Calculated properties

α-cristobalite SiO2(101) with 4.9 single silanols per nm², reaction O-H* + MoCl5 → O-MoCl4* + HCl at a full inhibitor layer of (dimethylamino)trimethylsilane (bound by SiMe3(NMe2) + H* → SiC3H9* + C2H7N; 2.5 per nm²), less one molecule per cell,, 1.63 nm² cell, gas at 10 Pa / transition-state theory on rev-vdW-DF2//r²SCAN+rVV10 (remark: not checked against measurements; an unconfirmed saddle; with estimated vibrations) / Arrhenius activation energy of the reaction from the adsorbed state (400 °C): 0.47 eV / log10 of the rate constant of the reaction from the adsorbed state in s⁻¹ (400 °C): 7.2 / log10 of the reverse rate constant in s⁻¹ (400 °C): 10.9 / log10 of the reaction probability per collision (400 °C): -5.3
pristine (100) surface of TiN, reaction C5H9O2* → C4H9* + CO2 at a full inhibitor layer of pivalic acid (bound by tBuCOOH → C5H9O2* + ½ H2; 3.9 per nm²), 1.78 nm² cell / r²SCAN+rVV10 (remark: this method missed its lab check on layers' densities and losses; from a constrained structure, not a true saddle; its electronic state is in doubt; the path was followed in a higher electronic state; the saddle may be that of another motion) / activation barrier: 3.34 eV
bare W(110), reaction MoF6 → MoF5* + F* at a full inhibitor layer of (dimethylamino)trimethylsilane (bound by SiMe3(NMe2) → SiC5H14N* + ½ H2; 2.0 per nm²), 1.48 nm² cell, gas at 10 Pa / transition-state theory on rev-vdW-DF2//r²SCAN+rVV10 (remark: not checked against measurements; an unconfirmed saddle; the inhibitors move aside, over an unknown barrier; with estimated vibrations) / log10 of the reverse rate constant in s⁻¹ (400 °C): 6.7 / log10 of the reaction probability per collision (400 °C): 0.0
aminated m-HfO₂(001) (3.8 μ-NH₂ and 3.8 μ-OH per nm²), HfCl4 adsorbed on a full inhibitor layer of butanethiol (bound by BuSH + NH2* → C4H9S* + NH3; 3.8 per nm²), less one molecule per cell,, 1.06 nm² cell, gas at 10 Pa / transition-state theory on r²SCAN+rVV10 (remark: not checked against measurements; the slab has a lower form; with estimated vibrations) / log10 of the equilibrium fractional coverage by the intact molecule, ignoring reactions (250 °C): 0.0
clean (0001) surface of ruthenium, reaction CoCp2 → C10H9Co* + H* (by C-H scission; CoCp2 = bis(cyclopentadienyl)cobalt) at a full inhibitor layer of aniline (bound by aniline → C6H6N* + ½ H2; 1.9 per nm²), 1.57 nm² cell, gas at 10 Pa / transition-state theory on optB88-vdW//r²SCAN+rVV10 (remark: not checked against measurements; assumes that the H is carried off; with estimated vibrations) / log10 of the net rate per site in s⁻¹, ignoring competing reactions (150 °C): 4.3 / log10 of the net rate per site in s⁻¹, ignoring competing reactions (250 °C): 4.2 / log10 of the net rate per site in s⁻¹, ignoring competing reactions (350 °C): 4.2